First-principles data

According to r2SCAN, N trapped at a vacancy of O in RuO2 (P42/mnm) (N next to 3 Ru) (remark: run without spin, though r2SCAN would give the crystal moments) has a shortest N-Ru distance of 1.81 Å and a distance of N from the nearest ideal O site (a vacated one) of 0.11 Å.